First-principles data

Compound, Case, Theory, Remark, "E(+5/+4) − EV, with EV of amorphous In2O3 [eV]", "E(+5/+2) − EV, with EV of amorphous In2O3 [eV]"
N on O's site near the interface of amorphous HfO2 on amorphous In2O3, 0.6 Å into the amorphous In2O3 from interface 1, r²SCAN, one site in one model; one charge is only metastable; the glass itself may hold the carrier; includes a wider rearrangement of the stack; a lower state of another sort isn't counted; the same calculation in HSE06 missed its lab check, 1.35, 1.30